Relaxed structures from a DFT study of these cases:
- an O vacancy with added N near the interface of amorphous HfO2 on amorphous In2O3
- an O vacancy near the interface of amorphous HfO2 on amorphous In2O3

They can include metastable forms and reference structures, such as a clean host or a free molecule. Learned potentials proposed many of the starting structures, and made any amorphous part.

A periodic cell (Hf40In52NO157, charge +1), relaxed in r2SCAN:
250
Lattice="11 0 0 0 11 0 0 0 26.2338" pbc="T T T"
O 10.876 9.505 0.001
Hf 7.713 8.172 0.223
O 5.854 9.505 0.232
Hf 5.454 5.559 0.263
O 9.523 7.187 0.274
O 10.966 4.576 0.409
O 3.783 6.542 0.542
In 9.834 0.253 0.607
O 1.069 0.841 0.56
O 7.737 0.878 0.729
In 1.732 5.736 0.712
O 2.711 3.707 0.984
O 2.794 9.701 1.129
In 5.737 0.377 1.371
In 0.766 2.906 1.387
In 4.342 8.347 1.47
O 3.786 1.299 1.58
O 6.426 7.285 1.657
O 8.653 9.359 1.682
O 9.909 1.993 1.87
In 10.684 8.378 1.925
In 7.94 2.881 2.015
O 5.525 4.677 2.044
O 1.468 7.331 2.152
In 2.133 0.173 2.463
O 6.1 2.066 2.616
In 4.187 3.106 2.679
O 1.016 4.814 2.874
O 8.234 4.744 3.003
O 0.182 10.237 3.09
O 5.611 10.188 3.199
O 1.375 1.983 3.274
In 7.455 9.172 3.342
In 6.473 5.948 3.422
O 4.226 7.526 3.441
In 10.133 5.362 3.598
O 9.977 7.48 3.75
In 2.343 6.483 3.834
In 10.29 1.421 3.894
O 8.249 1.993 4.068
O 3.491 4.521 4.175
In 6.338 0.961 4.547
O 7.12 7.569 4.516
O 2.67 10.57 4.504
O 4.353 1.999 4.634
In 1.562 3.628 4.649
O 10.42 3.438 4.711
In 4.218 9.055 4.898
O 7.87 10.427 4.949
In 0.781 9.614 5.06
O 2.223 8.074 5.344
O 6.408 4.998 5.391
In 8.298 3.581 5.484
O 1.264 5.602 5.572
O 10.7 0.491 5.7
O 9.22 5.497 5.669
In 8.928 7.53 5.66
In 4.791 3.711 5.805
In 3.201 0.883 6.127
O 6.7 2.377 6.216
O 5.087 10.675 6.174
O 1.831 2.57 6.429
O 10.345 8.902 6.484
O 4.607 7.902 6.686
In 8.981 10.571 6.665
In 10.748 4.962 7.017
In 2.618 6.738 7.03
In 6.024 6.324 7.122
O 4.176 5.19 7.235
O 7.556 7.886 7.205
O 9.638 3.112 7.404
In 0.335 1.594 7.531
O 4.214 2.332 7.465
O 1.888 10.893 7.599
In 6.009 1.365 7.879
In 5.73 9.322 7.895
O 1.563 5.035 8.141
O 7.413 10.763 8.108
O 10.056 6.474 8.318
O 10.134 0.102 8.402
In 2.974 3.622 8.526
O 7.268 5.167 8.597
O 1.69 7.699 8.627
In 0.356 9.268 8.587
O 4.74 10.951 9.036
In 8.242 7.179 9.12
O 5.962 7.675 9.183
In 8.69 3.506 9.307
O 1.533 2.16 9.358
In 2.684 0.328 9.583
O 6.627 2.405 9.603
In 0.669 6.064 9.722
O 9.546 8.855 9.726
O 10.452 4.342 9.956
In 8.652 10.818 10.004
O 4.054 4.213 10.174
In 6.047 4.516 10.204
O 1.346 9.992 10.441
O 9.336 1.824 10.604
In 5.61 0.868 10.884
O 6.7 10.057 10.954
In 0.38 2.88 11.069
In 5.731 8.033 11.238
O 3.618 1.094 11.334
O 7.853 4.311 11.285
O 7.886 7.304 11.251
O 3.62 7.472 11.39
O 1.645 4.756 11.513
O 0.422 7.154 11.468
O 5.724 5.888 11.828
In 3.626 5.388 11.94
In 9.649 8.275 11.858
In 1.962 8.606 11.852
O 9.09 10.334 12.07
In 8.345 2.641 12.383
O 6.738 1.328 12.543
O 0.977 1.605 12.746
O 10.255 3.684 12.857
In 7.626 5.833 12.853
In 3.069 2.164 13.034
In 0.204 5.525 12.955
O 4.46 3.649 13.123
In 7.245 10.376 13.223
O 5.879 8.789 13.316
O 0.209 9.009 13.325
In 10.53 10.97 13.397
O 9.445 6.777 13.456
O 3.066 9.027 13.593
O 9.291 1.614 14.004
O 3.835 6.006 14.094
O 7.292 3.848 14.197
O 1.595 3.974 14.219
Hf 4.46 7.982 14.53
O 3.717 0.985 14.604
Hf 0.17 2.666 14.589
O 6.401 6.452 14.641
O 8.827 9.423 14.684
Hf 5.311 4.379 14.802
O 0.72 6.424 14.792
In 2.369 10.41 15.007
O 7.011 0.421 15.14
O 0.596 0.555 15.153
Hf 10.463 8.052 15.159
Hf 2.368 5.506 15.55
Hf 7.992 2.311 15.552
O 9.738 3.678 15.642
O 1.231 8.826 15.806
O 3.596 3.873 15.932
N 4.308 9.671 16.019
O 5.945 2.703 16.122
Hf 5.022 0.74 16.229
O 9.165 6.498 16.265
O 3.386 7.165 16.262
Hf 7.178 6.765 16.482
Hf 8.221 10.232 16.515
O 9.288 0.94 16.569
O 0.95 2.516 16.592
O 5.714 5.329 16.729
O 6.955 8.608 17.015
O 9.918 9.077 16.966
Hf 9.437 4.729 17.306
Hf 0.199 0.86 17.415
O 1.776 5.051 17.416
O 8.077 3.234 17.453
Hf 2.407 8.497 17.457
O 4.323 9.446 17.488
O 6.493 0.193 17.553
O 3.618 1.184 17.575
Hf 2.625 3.119 17.675
O 1.526 10.383 17.85
Hf 6.287 3.978 18.022
O 0.788 7.405 18.141
O 7.668 5.627 18.233
O 4.464 3.397 18.553
O 10.642 4.43 18.804
O 8.451 10.059 18.765
Hf 6.37 9.7 18.904
O 10.071 1.501 19.027
O 1.495 1.66 18.954
Hf 10.194 8.566 18.959
Hf 2.902 0.091 19.388
Hf 1.284 5.785 19.392
O 5.848 7.808 19.384
O 2.844 8.97 19.518
O 2.175 3.853 19.648
O 3.223 6.243 19.605
O 8.989 7.273 19.776
O 4.884 10.634 19.915
O 6.163 4.476 20.087
Hf 0.23 2.901 20.15
Hf 7.133 6.428 20.267
O 10.577 9.96 20.297
Hf 8.891 0.498 20.352
O 7.198 1.766 20.538
Hf 4.132 3.628 20.535
O 0.438 7.443 20.606
Hf 4.044 7.657 20.587
O 3.691 1.669 20.76
O 7.142 10.193 20.955
O 0.332 4.908 21.181
O 8.48 5.126 21.249
O 9.564 2.461 21.301
O 1.933 10.777 21.261
Hf 5.639 0.725 21.521
O 5.512 6.661 21.595
Hf 7.491 3.457 21.781
Hf 0.941 9.078 21.77
Hf 9.91 6.528 21.859
O 1.09 2.455 21.992
O 3.236 4.693 21.974
O 7.852 7.56 21.982
O 5.408 2.817 22.134
O 2.786 7.947 22.138
O 9.267 0.117 22.307
O 10.048 8.533 22.636
O 4.254 10.9 22.72
Hf 2.485 1.058 22.841
Hf 8.024 9.546 22.836
Hf 1.334 4.431 23.025
Hf 10.223 1.754 23.248
O 6.509 4.755 23.17
O 0.588 6.423 23.237
Hf 6.606 6.755 23.447
O 6.774 0.281 23.451
O 8.219 2.732 23.471
Hf 4.48 4.384 23.604
O 6.163 8.788 23.614
O 0.81 0.57 23.812
O 3.013 2.819 23.813
O 9.131 6.28 23.885
O 1.19 9.004 23.854
O 10.751 3.626 23.983
O 4.673 6.378 24.135
Hf 2.668 7.276 24.119
O 2.535 5.215 24.469
Hf 5.048 10.281 24.523
Hf 10.47 7.877 24.695
O 8.556 8.989 24.766
O 3.151 0.428 24.865
O 9.355 1.061 24.971
O 3.55 8.91 24.951
Hf 7.447 1.762 25.082
In 9.408 4.732 25.3
O 5.504 1.125 25.543
O 4.995 3.874 25.509
O 6.942 6.524 25.491
O 1.253 7.324 25.633
Hf 1.797 10.104 25.576
In 3.557 2.254 25.871
O 7.897 3.537 26.144

A periodic cell (Hf40In52NO157, charge +1), relaxed in r2SCAN:
250
Lattice="11 0 0 0 11 0 0 0 26.2338" pbc="T T T"
O 10.883 9.483 0.027
Hf 7.694 8.158 0.233
O 5.844 9.492 0.242
Hf 5.462 5.535 0.262
O 9.501 7.155 0.285
O 10.93 4.561 0.441
O 3.784 6.514 0.528
In 9.808 0.218 0.623
O 1.068 0.828 0.553
O 7.721 0.86 0.728
In 1.72 5.711 0.747
O 2.694 3.694 0.979
O 2.8 9.699 1.143
In 5.724 0.365 1.379
In 0.751 2.877 1.367
In 4.33 8.32 1.456
O 3.778 1.296 1.583
O 6.426 7.271 1.666
O 8.661 9.349 1.68
O 9.899 1.968 1.869
In 10.694 8.37 1.939
In 7.935 2.877 2.021
O 5.529 4.664 2.046
O 1.491 7.342 2.158
In 2.134 0.173 2.469
O 6.098 2.053 2.617
In 4.184 3.1 2.677
O 1.03 4.827 2.874
O 8.221 4.728 3.041
O 0.19 10.23 3.094
O 5.608 10.172 3.2
O 1.371 1.984 3.263
In 7.458 9.165 3.335
In 6.451 5.955 3.43
O 4.242 7.504 3.43
In 10.135 5.348 3.587
O 9.988 7.46 3.743
In 2.351 6.481 3.842
In 10.29 1.418 3.892
O 8.254 1.991 4.065
O 3.498 4.524 4.168
In 6.344 0.957 4.54
O 7.139 7.568 4.52
O 2.686 10.567 4.494
O 4.345 2.005 4.623
In 1.571 3.624 4.641
O 10.43 3.437 4.7
In 4.239 9.056 4.869
O 7.904 10.432 4.912
In 0.808 9.617 5.062
O 2.24 8.072 5.345
O 6.406 5.014 5.39
In 8.295 3.6 5.457
O 1.288 5.593 5.58
O 10.727 0.493 5.69
O 9.24 5.491 5.682
In 8.951 7.522 5.65
In 4.796 3.715 5.795
In 3.215 0.883 6.112
O 5.116 10.694 6.13
O 6.693 2.404 6.185
O 1.839 2.57 6.427
O 10.371 8.895 6.471
O 4.641 7.909 6.636
In 9.014 10.569 6.631
In 10.776 4.937 7.019
In 2.643 6.736 7.029
In 6.032 6.32 7.125
O 4.188 5.185 7.235
O 7.594 7.875 7.215
O 9.659 3.091 7.399
In 0.347 1.586 7.53
O 4.224 2.326 7.453
O 1.896 10.876 7.566
In 6.023 1.351 7.826
In 5.78 9.314 7.853
O 7.437 10.771 8.018
O 1.587 5.034 8.148
O 10.15 6.505 8.278
O 10.161 0.079 8.388
In 2.981 3.606 8.515
O 7.305 5.136 8.58
In 0.378 9.23 8.574
O 1.771 7.702 8.662
O 4.741 10.915 8.952
In 8.326 7.12 9.075
O 5.879 7.588 9.077
In 8.704 3.462 9.303
O 1.548 2.145 9.359
In 2.696 0.296 9.535
O 6.652 2.367 9.564
In 0.71 6.064 9.737
O 9.589 8.83 9.716
O 10.453 4.358 9.921
In 8.688 10.796 9.966
O 4.052 4.194 10.172
In 6.053 4.465 10.165
O 1.355 9.989 10.438
O 9.372 1.803 10.617
O 6.793 10.003 10.699
In 5.676 0.76 10.794
In 0.388 2.922 11.06
In 5.799 7.958 11.085
O 7.935 7.218 11.165
O 3.689 0.995 11.264
O 7.844 4.251 11.274
O 1.651 4.772 11.514
O 0.446 7.165 11.48
O 5.733 5.845 11.766
O 3.68 7.506 11.755
In 9.642 8.263 11.84
In 1.935 8.642 11.902
In 3.641 5.353 11.966
O 9.072 10.326 12.073
In 8.322 2.598 12.388
O 6.729 1.229 12.503
O 1.042 1.67 12.73
O 10.251 3.701 12.844
In 7.628 5.798 12.831
In 3.163 2.054 12.931
In 0.225 5.548 12.998
O 5.965 8.738 12.991
O 4.425 3.628 13.11
In 10.579 0.053 13.283
O 0.137 9.053 13.322
In 7.264 10.326 13.262
O 9.442 6.766 13.433
O 3.001 9.234 13.602
O 9.294 1.625 14.003
O 3.889 5.977 14.15
O 7.269 3.812 14.175
Hf 4.515 8.067 14.225
O 1.482 4.164 14.316
O 3.741 1.022 14.598
Hf 0.158 2.729 14.597
O 6.432 6.465 14.58
O 8.656 9.309 14.713
Hf 5.285 4.351 14.802
O 0.766 6.596 14.786
In 2.302 10.539 15.023
O 7.066 0.455 15.137
O 0.527 0.638 15.11
Hf 10.375 8.077 15.153
O 5.153 9.533 15.363
Hf 7.977 2.32 15.573
Hf 2.4 5.67 15.556
O 9.707 3.666 15.68
O 1.053 9.048 15.848
O 3.559 3.928 15.931
Hf 5.107 0.436 16.058
O 5.93 2.668 16.125
O 9.108 6.448 16.21
O 3.295 7.485 16.187
Hf 7.138 6.794 16.451
Hf 8.165 10.179 16.541
O 9.244 0.901 16.614
O 0.944 2.509 16.598
O 5.677 5.341 16.698
O 9.776 8.959 16.974
N 3.309 10.638 17.077
Hf 9.38 4.747 17.33
O 7.032 8.548 17.268
O 1.825 5.124 17.424
Hf 2.224 8.654 17.449
Hf 0.121 0.838 17.451
O 3.607 1.044 17.51
O 8.039 3.232 17.487
O 6.424 0.047 17.569
Hf 2.565 3.205 17.606
Hf 6.213 3.937 17.969
O 0.765 7.42 18.13
O 7.617 5.637 18.216
O 0.891 10.168 18.337
O 4.424 3.204 18.52
O 10.658 4.45 18.774
O 8.544 10.171 18.813
O 1.548 1.633 18.904
Hf 10.249 8.714 18.995
O 10.089 1.544 19.058
Hf 6.522 9.711 19.069
Hf 2.884 0.064 19.437
Hf 1.269 5.825 19.393
O 3.035 8.946 19.367
O 5.83 7.877 19.472
O 2.148 3.863 19.617
O 3.221 6.182 19.669
O 9.02 7.312 19.786
O 4.923 10.697 19.881
O 6.093 4.467 20.024
Hf 0.258 2.917 20.136
Hf 7.146 6.429 20.217
Hf 8.938 0.542 20.454
Hf 4.106 3.625 20.5
O 7.203 1.778 20.587
O 0.459 7.525 20.619
Hf 4.038 7.625 20.614
O 10.427 9.983 20.557
O 3.651 1.652 20.8
O 7.174 10.226 21.018
O 0.308 4.943 21.157
O 8.443 5.138 21.239
O 9.595 2.472 21.328
O 1.952 10.711 21.251
Hf 5.622 0.751 21.532
O 5.52 6.603 21.58
Hf 7.47 3.468 21.807
Hf 9.878 6.567 21.841
Hf 0.879 9.102 21.873
O 1.102 2.473 21.984
O 3.208 4.658 21.96
O 7.84 7.58 21.973
O 5.384 2.832 22.113
O 2.783 7.974 22.154
O 9.203 0.182 22.441
O 10.012 8.528 22.72
O 4.255 10.883 22.721
Hf 2.497 1.063 22.828
Hf 8.026 9.552 22.893
Hf 1.313 4.46 23.005
O 6.496 4.738 23.196
O 0.573 6.445 23.216
Hf 10.236 1.777 23.282
Hf 6.596 6.745 23.423
O 6.751 0.291 23.498
O 8.214 2.753 23.489
Hf 4.455 4.385 23.591
O 6.167 8.784 23.633
O 0.806 0.537 23.754
O 3.021 2.799 23.82
O 9.107 6.271 23.88
O 1.181 8.982 23.921
O 10.757 3.654 23.998
O 4.656 6.384 24.102
Hf 2.663 7.274 24.134
O 2.529 5.209 24.44
Hf 5.043 10.282 24.537
Hf 10.457 7.847 24.736
O 8.558 9.018 24.82
O 3.141 0.42 24.857
O 9.38 1.133 25.029
O 3.546 8.9 24.98
Hf 7.441 1.763 25.095
In 9.385 4.733 25.313
O 4.977 3.872 25.498
O 6.92 6.528 25.479
O 5.488 1.125 25.565
O 1.234 7.258 25.645
Hf 1.802 10.105 25.604
In 3.556 2.248 25.869
O 7.857 3.553 26.164

A periodic cell (Hf40In52NO157, charge +1), relaxed in r2SCAN:
250
Lattice="11 0 0 0 11 0 0 0 26.2338" pbc="T T T"
O 10.885 9.499 0.022
Hf 7.716 8.162 0.229
O 5.854 9.486 0.248
Hf 5.531 5.516 0.316
O 9.524 7.166 0.278
O 10.983 4.576 0.423
O 3.853 6.493 0.549
In 9.838 0.245 0.623
O 1.079 0.833 0.57
In 1.78 5.714 0.643
O 7.739 0.878 0.737
O 2.724 3.692 0.996
O 2.808 9.678 1.14
In 5.742 0.358 1.386
In 0.772 2.909 1.413
In 4.353 8.316 1.457
O 3.789 1.28 1.591
O 6.478 7.235 1.669
O 8.668 9.35 1.684
O 9.917 1.987 1.885
In 10.706 8.347 1.925
In 7.942 2.865 2.036
O 5.566 4.634 2.09
O 1.486 7.276 2.126
In 2.139 0.157 2.468
O 6.107 2.035 2.637
In 4.194 3.079 2.694
O 1.022 4.769 2.895
O 8.245 4.708 3.066
O 0.2 10.203 3.089
O 5.626 10.155 3.206
O 1.381 1.958 3.291
In 7.481 9.152 3.345
O 4.25 7.491 3.424
In 6.483 5.937 3.458
In 10.154 5.342 3.619
In 2.359 6.445 3.816
O 9.994 7.46 3.755
In 10.299 1.407 3.907
O 8.26 1.963 4.076
O 3.502 4.503 4.181
O 7.138 7.564 4.537
O 2.685 10.542 4.503
In 6.346 0.931 4.554
O 4.349 1.979 4.639
O 10.432 3.414 4.748
In 1.576 3.602 4.665
In 4.236 9.03 4.875
O 7.894 10.405 4.946
In 0.798 9.582 5.055
O 2.236 8.04 5.324
O 6.411 4.99 5.412
In 8.296 3.572 5.47
O 1.271 5.579 5.574
O 10.723 0.461 5.7
O 9.229 5.479 5.687
In 8.944 7.508 5.674
In 4.802 3.688 5.809
In 3.21 0.854 6.125
O 6.698 2.37 6.204
O 5.108 10.663 6.156
O 1.84 2.547 6.45
O 10.367 8.873 6.488
O 4.621 7.883 6.653
In 9.005 10.548 6.66
In 10.758 4.912 7.019
In 2.622 6.71 7.018
In 6.013 6.302 7.142
O 4.173 5.163 7.235
O 7.568 7.855 7.232
O 9.641 3.068 7.414
In 0.338 1.559 7.537
O 4.223 2.301 7.463
O 1.895 10.856 7.588
In 6.018 1.328 7.853
In 5.748 9.294 7.874
O 1.565 5.004 8.14
O 7.426 10.74 8.07
O 10.116 6.472 8.292
O 10.15 0.059 8.407
In 2.962 3.578 8.508
O 7.286 5.131 8.59
In 0.369 9.209 8.586
O 1.752 7.668 8.658
O 4.738 10.907 8.997
In 8.296 7.11 9.096
O 5.864 7.607 9.136
In 8.689 3.446 9.313
O 1.529 2.123 9.364
In 2.686 0.285 9.561
O 6.634 2.36 9.583
In 0.69 6.03 9.731
O 9.566 8.814 9.726
O 10.437 4.328 9.946
In 8.664 10.778 9.993
O 4.043 4.189 10.15
In 6.043 4.46 10.174
O 1.355 9.951 10.437
O 9.345 1.783 10.619
In 5.633 0.787 10.842
O 6.747 10.006 10.826
In 0.368 2.867 11.067
O 7.903 7.227 11.191
In 5.804 7.987 11.164
O 3.643 1.018 11.299
O 7.833 4.245 11.284
O 1.637 4.74 11.493
O 0.435 7.138 11.472
O 5.715 5.847 11.762
In 9.628 8.24 11.85
O 3.684 7.489 11.894
In 1.905 8.625 11.92
In 3.632 5.285 11.957
O 9.067 10.306 12.082
In 8.318 2.59 12.402
O 6.723 1.247 12.522
O 0.989 1.594 12.741
O 10.239 3.659 12.846
In 7.606 5.774 12.838
In 3.101 2.064 12.996
In 0.198 5.504 12.966
O 4.473 3.562 13.091
O 5.915 8.752 13.155
O 0.12 8.998 13.323
In 7.251 10.345 13.269
In 10.546 10.992 13.347
O 9.421 6.733 13.422
O 2.96 9.215 13.617
O 9.276 1.591 14.018
O 3.838 5.862 14.085
O 7.264 3.78 14.193
O 1.54 4.013 14.223
Hf 4.379 7.911 14.161
O 3.703 1.021 14.643
Hf 0.142 2.677 14.599
O 6.391 6.42 14.565
O 8.69 9.335 14.719
Hf 5.279 4.309 14.811
O 0.696 6.44 14.796
In 2.292 10.485 15.087
O 7.001 0.438 15.166
O 0.522 0.586 15.163
Hf 10.381 8.026 15.162
Hf 2.355 5.506 15.538
O 4.888 9.454 15.543
Hf 7.967 2.303 15.592
O 9.714 3.679 15.654
O 1.093 8.861 15.8
O 3.565 3.848 15.926
O 3.329 7.278 16.07
Hf 5.008 0.589 16.203
O 5.933 2.687 16.191
O 9.095 6.483 16.212
Hf 7.115 6.801 16.43
N 3.853 9.854 16.53
Hf 8.178 10.206 16.543
O 9.246 0.926 16.612
O 0.937 2.533 16.601
O 5.684 5.343 16.691
O 9.841 9.03 16.984
O 7.019 8.577 17.2
Hf 9.403 4.759 17.305
Hf 0.155 0.895 17.448
O 1.823 5.104 17.428
Hf 2.334 8.493 17.359
O 8.072 3.254 17.483
O 6.44 0.083 17.585
O 3.636 1.238 17.65
Hf 2.628 3.117 17.677
O 1.409 10.367 17.935
Hf 6.263 4.001 18.002
O 0.728 7.406 18.138
O 7.628 5.669 18.21
O 4.436 3.498 18.565
O 10.638 4.471 18.789
O 8.527 10.155 18.812
O 1.482 1.686 18.97
Hf 10.205 8.623 18.981
O 10.059 1.571 19.054
Hf 6.513 9.722 19.052
O 3.08 9.009 19.275
Hf 2.926 0.143 19.353
Hf 1.27 5.818 19.386
O 5.849 7.868 19.419
O 3.208 6.26 19.628
O 2.157 3.881 19.661
O 8.984 7.327 19.786
O 4.938 10.697 19.903
O 6.177 4.488 20.091
Hf 0.234 2.95 20.155
Hf 7.136 6.438 20.25
Hf 8.935 0.554 20.417
O 10.563 10.015 20.368
Hf 4.12 3.684 20.54
O 7.215 1.796 20.58
O 0.446 7.515 20.613
Hf 4.041 7.699 20.557
O 3.697 1.71 20.764
O 7.184 10.234 21.014
O 0.315 4.951 21.184
O 1.984 10.761 21.232
O 9.581 2.492 21.34
O 8.482 5.159 21.252
Hf 5.631 0.782 21.524
O 5.5 6.668 21.557
Hf 7.489 3.496 21.804
Hf 0.905 9.139 21.813
Hf 9.908 6.565 21.866
O 1.102 2.491 21.995
O 3.22 4.726 21.997
O 7.841 7.581 21.998
O 5.4 2.856 22.145
O 2.78 8.04 22.094
O 9.274 0.154 22.376
O 10.028 8.556 22.671
O 4.273 10.936 22.73
Hf 2.49 1.078 22.824
Hf 8.037 9.571 22.882
Hf 1.334 4.46 23.028
O 6.499 4.786 23.184
O 0.638 6.474 23.211
Hf 10.236 1.792 23.278
Hf 6.54 6.794 23.418
O 6.788 0.313 23.504
O 8.216 2.775 23.502
Hf 4.472 4.398 23.619
O 6.163 8.826 23.62
O 0.812 0.576 23.771
O 3.02 2.827 23.822
O 9.198 6.289 23.897
O 1.183 9.028 23.874
O 10.763 3.662 24.002
O 4.615 6.419 24.044
Hf 2.652 7.3 24.068
O 2.515 5.23 24.505
Hf 5.044 10.306 24.534
Hf 10.478 7.884 24.713
O 8.571 9.016 24.803
O 3.142 0.432 24.866
O 3.55 8.914 24.941
O 9.376 1.12 25.013
Hf 7.449 1.775 25.096
In 9.41 4.749 25.33
O 4.999 3.886 25.516
O 6.916 6.55 25.458
O 5.498 1.134 25.574
O 1.275 7.346 25.632
Hf 1.811 10.093 25.599
In 3.558 2.248 25.879
O 7.869 3.58 26.181

A periodic cell (Hf40In52NO157, charge +1), relaxed in r2SCAN:
250
Lattice="11 0 0 0 11 0 0 0 26.2338" pbc="T T T"
O 10.876 9.484 0.013
Hf 7.708 8.125 0.231
O 9.516 7.137 0.271
O 5.812 9.443 0.275
O 10.994 4.565 0.426
Hf 5.622 5.449 0.35
O 3.92 6.413 0.51
In 9.823 0.226 0.633
O 1.057 0.827 0.566
In 1.818 5.686 0.574
O 7.723 0.868 0.739
O 2.722 3.674 0.983
O 2.779 9.682 1.097
In 5.725 0.324 1.405
In 0.768 2.9 1.423
In 4.267 8.264 1.395
O 3.78 1.268 1.593
O 6.542 7.119 1.637
O 8.666 9.335 1.67
O 9.906 1.973 1.894
In 10.738 8.314 1.903
In 7.931 2.85 2.063
O 5.59 4.575 2.126
O 1.548 7.251 2.07
In 2.128 0.142 2.455
O 6.105 1.994 2.651
In 4.191 3.047 2.714
O 1.035 4.756 2.907
O 8.262 4.692 3.076
O 0.21 10.171 3.075
O 5.643 10.152 3.242
O 1.384 1.946 3.292
In 7.506 9.165 3.349
O 4.268 7.485 3.377
In 6.505 5.919 3.467
In 10.168 5.321 3.63
O 10.049 7.442 3.745
In 2.37 6.42 3.794
In 10.3 1.401 3.918
O 8.262 1.959 4.095
O 3.51 4.493 4.189
O 7.176 7.558 4.512
O 2.696 10.536 4.498
In 6.353 0.923 4.576
O 4.354 1.976 4.658
In 1.581 3.591 4.679
O 10.44 3.397 4.752
In 4.255 9.022 4.845
In 0.815 9.564 5.044
O 7.92 10.405 4.951
O 2.262 8.019 5.289
O 6.425 4.989 5.421
In 8.315 3.565 5.495
O 1.281 5.568 5.587
O 10.743 0.449 5.701
O 9.253 5.472 5.696
In 8.974 7.501 5.66
In 4.813 3.689 5.823
In 3.219 0.842 6.136
O 6.706 2.373 6.218
O 5.119 10.66 6.161
O 1.853 2.539 6.461
O 10.391 8.866 6.482
O 4.642 7.882 6.635
In 9.025 10.533 6.665
In 2.639 6.706 7.009
In 10.775 4.921 7.051
In 6.04 6.306 7.144
O 7.603 7.862 7.205
O 4.196 5.164 7.256
O 9.656 3.067 7.417
In 0.354 1.558 7.547
O 4.234 2.299 7.471
O 1.907 10.857 7.606
In 6.03 1.335 7.868
In 5.766 9.297 7.857
O 7.437 10.741 8.069
O 1.595 5.011 8.159
O 10.117 6.471 8.321
O 10.158 0.064 8.41
In 2.984 3.578 8.529
O 7.296 5.122 8.593
O 1.737 7.676 8.619
In 0.381 9.224 8.591
O 4.747 10.91 9.006
In 8.29 7.129 9.105
O 5.953 7.609 9.111
In 8.71 3.454 9.32
O 1.554 2.117 9.388
In 2.696 0.277 9.587
O 6.66 2.35 9.601
In 0.716 6.049 9.743
O 9.575 8.825 9.729
O 10.477 4.319 9.919
In 8.662 10.781 9.992
O 4.073 4.088 10.203
In 6.06 4.46 10.184
O 1.361 9.948 10.463
O 9.364 1.777 10.636
In 5.643 0.779 10.846
O 6.759 10.003 10.838
In 0.395 2.891 11.082
In 5.741 7.957 11.147
O 7.906 7.241 11.211
O 7.864 4.269 11.274
O 3.627 7.384 11.329
O 3.657 0.936 11.37
O 1.639 4.753 11.514
O 0.444 7.153 11.493
O 5.723 5.819 11.803
In 9.66 8.248 11.848
In 3.633 5.315 11.934
In 2.023 8.558 11.856
O 9.076 10.284 12.086
In 8.318 2.606 12.388
O 6.735 1.241 12.529
O 1.016 1.62 12.767
O 10.245 3.679 12.841
In 7.634 5.807 12.85
In 3.123 2.016 13.043
In 0.199 5.521 12.99
O 5.901 8.727 13.124
O 4.416 3.565 13.167
In 7.244 10.312 13.245
In 10.53 0.03 13.313
O 9.449 6.8 13.447
O 0.228 9.067 13.392
O 3.111 8.944 13.6
O 9.288 1.627 14.011
O 3.867 5.951 14.108
O 7.253 3.796 14.153
O 1.509 4.054 14.265
Hf 4.669 7.879 14.486
Hf 0.147 2.682 14.626
O 6.42 6.351 14.587
O 3.614 0.796 14.679
O 8.722 9.364 14.737
Hf 5.304 4.406 14.796
O 0.698 6.502 14.796
In 2.188 10.266 14.839
O 0.53 0.527 15.133
O 6.977 0.481 15.143
Hf 10.402 8.086 15.186
Hf 2.35 5.563 15.537
Hf 7.987 2.36 15.562
O 9.716 3.747 15.638
O 4.776 9.597 15.822
O 3.555 3.886 15.935
O 1.217 8.814 15.885
N 5.845 8.659 16.058
Hf 5.052 0.76 16.165
O 5.909 2.698 16.159
O 9.082 6.668 16.241
O 3.286 7.278 16.268
Hf 8.128 10.251 16.525
O 9.173 1.008 16.592
O 0.909 2.432 16.59
Hf 6.957 7.044 16.56
O 5.622 5.419 16.718
O 10.084 9.573 16.955
Hf 9.352 4.884 17.248
Hf 0.116 0.722 17.406
O 8.011 3.365 17.419
O 1.671 5.068 17.361
O 6.32 10.921 17.523
O 3.666 1.105 17.56
Hf 2.548 3.161 17.628
Hf 2.172 8.311 17.594
O 7.866 8.498 17.761
Hf 6.212 4.063 17.997
O 1.528 10.326 17.953
O 0.429 7.412 18.105
O 7.576 5.731 18.23
O 4.403 3.385 18.549
O 10.534 4.465 18.766
Hf 9.842 8.686 18.837
O 8.466 10.469 18.836
O 1.534 1.699 18.928
O 10.126 1.526 19.06
O 3.33 9.13 19.111
Hf 6.557 9.748 19.12
Hf 2.956 0.18 19.346
O 2.932 6.602 19.269
O 5.853 7.877 19.331
Hf 1.085 5.814 19.392
O 2.136 3.962 19.621
O 9.003 7.246 19.921
O 4.992 10.794 19.927
Hf 0.234 2.927 20.117
O 6.105 4.489 20.068
Hf 7.114 6.429 20.237
O 10.453 9.915 20.293
Hf 3.996 7.714 20.448
Hf 8.947 0.622 20.463
Hf 4.1 3.615 20.531
O 7.209 1.812 20.621
O 0.468 7.437 20.646
O 3.637 1.696 20.823
O 7.194 10.232 21.066
O 0.252 4.907 21.173
O 1.927 10.732 21.183
O 9.59 2.496 21.347
O 8.427 5.138 21.264
O 5.428 6.699 21.46
Hf 5.652 0.776 21.587
Hf 0.824 9.111 21.74
Hf 7.452 3.505 21.843
O 3.209 4.754 21.919
Hf 9.872 6.542 21.855
O 1.094 2.473 21.965
O 7.779 7.574 22.027
O 2.767 8.077 21.987
O 5.375 2.851 22.155
O 9.312 0.133 22.412
O 9.99 8.524 22.656
O 4.253 10.913 22.735
Hf 2.475 1.057 22.795
Hf 8.044 9.557 22.901
Hf 1.32 4.44 22.998
O 6.434 4.821 23.152
O 0.671 6.463 23.167
Hf 10.235 1.792 23.299
Hf 6.42 6.835 23.382
O 6.779 0.34 23.519
O 8.206 2.804 23.529
Hf 4.421 4.411 23.603
O 6.146 8.861 23.633
O 0.812 0.594 23.802
O 2.994 2.828 23.776
O 1.146 9.034 23.819
O 9.254 6.263 23.91
O 4.513 6.46 23.914
O 10.772 3.661 24.003
Hf 2.593 7.312 23.979
O 2.5 5.219 24.479
Hf 5.011 10.304 24.553
Hf 10.464 7.867 24.699
O 8.572 9.009 24.815
O 3.133 0.447 24.859
O 3.505 8.916 24.902
O 9.364 1.148 25.037
Hf 7.428 1.783 25.118
In 9.414 4.741 25.348
O 6.87 6.564 25.391
O 4.998 3.882 25.48
O 5.485 1.12 25.596
O 1.269 7.337 25.596
Hf 1.774 10.108 25.552
In 3.555 2.249 25.87
O 7.819 3.619 26.209
